First-principles data

a parallel bilayer of WSi2N4 with its upper layer shifted 5/12 of the cell's long diagonal from AbBcBbA AbBcBbA stacking (at +4% biaxial strain, sites lettered from the bottom, anions in capitals, AbBcBbA BcCaCcB is at 1/3) was studied in r2SCAN+rVV10 (remark: not checked against measurements), where its energy relative to AbBcBbA BcCaCcB stacking equals 9.71 meV per unit cell, its interlayer spacing between the facing atomic planes equals 3.029 Å and its electrostatic potential step (vacuum above minus below) equals 133.4 mV.